{"formula": "AlMe3 adsorbed on bare CoSi2(111), ending in a Si-Co-Si trilayer", "case": "molecularly adsorbed at 0.91 per nm²", "xc": "vdW-DF2", "remark": "not checked against measurements; counts from the monomer, though the vapour can be largely dimers; at best metastable, as a reacted form is lower in r2SCAN+rVV10", "adsorption energy (negative if bound) [eV]": 0.09}
{"formula": "MeSH adsorbed on hydroxylated α-Al2O3(0001), with 15.3 bridging OH per nm²", "case": "coverage 0.73 per nm², intact", "xc": "RPBE-D3//r2SCAN+rVV10", "remark": "not checked against measurements", "adsorption energy (negative if bound) [eV]": -0.53}
{"formula": "TiCl4 on a Ge(100)-(2×1) slab whose dimers each hold one SH and one H, with all SH on the same side of the row", "case": "molecularly adsorbed at 0.78 per nm²", "xc": "ωB97M-V//r2SCAN+rVV10", "remark": "not checked against measurements", "adsorption energy (negative if bound) [eV]": -0.56}
{"formula": "Al(Me-amd)(CH3)2 on NiAl(110), mixed Al/Ni termination", "case": "Me-amd: N,N'-dimethylacetamidinate", "xc": "optB88-vdW//rev-vdW-DF2", "remark": "the same calculation in rev-vdW-DF2 missed its lab check", "adsorption energy (negative if bound) [eV]": -1.47, "formation energy (against Al(s), CH4(g), NH3(g) and H2(g)) [eV]": 2.82}
{"formula": "Al(CH3CH(CH2)CH3)F2 adsorbed on Al-terminated Al3Ti(110)", "xc": "rev-vdW-DF2", "remark": "this method missed its lab check", "adsorption energy (negative if bound) [eV]": -1.99, "formation energy (against Al(s), CH4(g), HF(g) and H2(g)) [eV]": -2.12}
{"formula": "CH3NCH2 adsorbate on NiSi2(111), Si-terminated", "xc": "r2SCAN+rVV10//rev-vdW-DF2", "remark": "the same calculation in rev-vdW-DF2 missed its lab check", "adsorption energy (negative if bound) [eV]": -1.50, "formation energy (against CH4(g), NH3(g) and H2(g)) [eV]": 2.00}
{"formula": "InMe3 adsorbed on bare GaAs(110)", "case": "coverage 0.74 per nm², intact", "xc": "ωB97M-V//r2SCAN+rVV10", "remark": "the same calculation in r2SCAN+rVV10 missed its lab check; partly dissociated, with a bond stretched by over 18%; at best metastable, as a reacted form is lower in r2SCAN+rVV10", "adsorption energy (negative if bound) [eV]": -1.46}
{"formula": "CO* on N-precovered Mo(110), 10.7 N nm⁻²", "case": "1.12 nm² surface supercell", "xc": "optB88-vdW//rev-vdW-DF2", "remark": "the same calculation in rev-vdW-DF2 missed its lab check on clean surfaces; the layer has a lower arrangement that the search missed", "adsorption energy (negative if bound) [eV]": -1.01, "change in adsorption energy from the clean surface (positive if weaker) [eV]": 0.90}
{"formula": "pyridine adsorbed on TiN(111), with a full layer of O in the places of the next N", "case": "molecularly adsorbed at 1.08 per nm²", "xc": "RPA@PBEsol//r2SCAN+rVV10", "remark": "not checked against measurements; an idealized termination; a bond of the surface opens", "adsorption energy (negative if bound) [eV]": -0.68}
{"formula": "Al(CH3CH(CH2)CH3)I2 adsorbed on Al-terminated θ-CuAl2(001)", "xc": "rev-vdW-DF2", "remark": "this method missed its lab check", "adsorption energy (negative if bound) [eV]": -2.10, "formation energy (against Al(s), CH4(g), HI(g) and H2(g)) [eV]": -1.50}
{"formula": "InCl3 adsorbed on H-terminated Si(111), with one H on each top Si atom", "case": "molecularly adsorbed at 0.87 per nm²", "xc": "ωB97M-V//r2SCAN+rVV10", "remark": "not checked against measurements; counts from the monomer, though the vapour can be largely dimers", "adsorption energy (negative if bound) [eV]": -0.62}
{"formula": "InMe3 adsorbed on fluorinated bixbyite Y2O3(111), with 3.1 bridging F per nm²", "case": "molecularly adsorbed at 0.52 per nm²", "xc": "rev-vdW-DF2//r2SCAN+rVV10", "remark": "not checked against measurements", "adsorption energy (negative if bound) [eV]": -1.41}
{"formula": "Hf(NMe2)4 adsorbed on GaN(0001), with NH2 on three in four of the top Ga atoms and NH3 on the rest", "case": "molecularly adsorbed at 0.95 per nm²", "xc": "r2SCAN+rVV10", "remark": "not checked against measurements; the slab has an unscreened polarization field", "adsorption energy (negative if bound) [eV]": -0.75}
{"formula": "Al(C2H5)2(EtCp) adsorbed on Al-terminated RuAl(100)", "xc": "r2SCAN+rVV10//rev-vdW-DF2", "remark": "the same calculation in rev-vdW-DF2 missed its lab check", "adsorption energy (negative if bound) [eV]": -1.73, "formation energy (against Al(s), CH4(g) and H2(g)) [eV]": 9.21}
{"formula": "Sn(NEtMe)4 adsorbed on α-cristobalite SiO2(101) with 4.9 single silanols per nm²", "case": "molecularly adsorbed at 0.61 per nm²", "xc": "HSE06-D3//r2SCAN+rVV10", "remark": "the same calculation in r2SCAN+rVV10 missed its lab check", "adsorption energy (negative if bound) [eV]": -1.49}
{"formula": "SiBrCl3 adsorbed on Si-terminated C49-TiSi2(021) (axes a < c < b)", "xc": "RPBE//rev-vdW-DF2", "remark": "the same calculation in rev-vdW-DF2 missed its lab check", "adsorption energy (negative if bound) [eV]": 0.21, "formation energy (against HCl(g), SiH4(g), HBr(g) and H2(g)) [eV]": -2.51}
{"formula": "O2/amorphous InGaZnO4 adsorption system with a bare substrate", "case": "molecularly adsorbed at 0.86 per nm²", "xc": "rev-vdW-DF2//r2SCAN+rVV10", "remark": "not checked against measurements; one small patch, and a learned potential made the glass", "adsorption energy (negative if bound) [eV]": -0.19}
{"formula": "H2O adsorbed on bare RuO2(110)", "case": "coverage 0.85 per nm², intact", "xc": "r2SCAN+rVV10", "remark": "this method missed its lab check; the slab's magnetism is unchecked; the slab's magnetism is probably much exaggerated", "adsorption energy (negative if bound) [eV]": -1.42}
{"formula": "Zn(Me-amd)(C2H5) adsorbed on Ni(111)", "case": "Me-amd: N,N'-dimethylacetamidinate", "xc": "optB88-vdW//rev-vdW-DF2", "remark": "the same calculation in rev-vdW-DF2 missed its lab check; some starts fell apart, so it may be short-lived", "adsorption energy (negative if bound) [eV]": -2.60, "formation energy (against Zn(s), CH4(g), NH3(g) and H2(g)) [eV]": 3.93}
{"formula": "HCl adsorbate on the Ni/Si-terminated NiSi(111) facet", "xc": "rev-vdW-DF2", "remark": "this method missed its lab check", "adsorption energy (negative if bound) [eV]": -0.28}
{"formula": "pyrrole adsorbed on Ir(111), with a quarter layer of O in fcc hollows (2×2)", "case": "molecularly adsorbed at 0.98 per nm²", "xc": "rev-vdW-DF2", "remark": "not checked against measurements; a bond of the surface opens", "adsorption energy (negative if bound) [eV]": -1.91}
{"formula": "SiCl4 adsorption complex on hydroxylated wz-ZnO(10-10) (3.0 terminal OH/nm², 3.0 bridging OH/nm², 3.0 H2O/nm²)", "case": "molecularly adsorbed at 0.75 per nm²", "xc": "RPBE-D3//r2SCAN+rVV10", "remark": "not checked against measurements; partly dissociated, with a bond stretched by over 18%; at best metastable, as a reacted form is lower in r2SCAN+rVV10; a bond of the surface opens", "adsorption energy (negative if bound) [eV]": -0.18}
{"formula": "adsorbed CH4 on silicon-terminated MoSi2(10-11) (hexagonal polymorph)", "xc": "optB88-vdW//rev-vdW-DF2", "remark": "the same calculation in rev-vdW-DF2 missed its lab check", "adsorption energy (negative if bound) [eV]": -0.19}
{"formula": "CH3CH2CH3 adsorbed on an aluminum-terminated γ-TiAl(110) slab", "xc": "rev-vdW-DF2", "remark": "this method missed its lab check", "adsorption energy (negative if bound) [eV]": -0.26, "formation energy (against CH4(g) and H2(g)) [eV]": 1.07}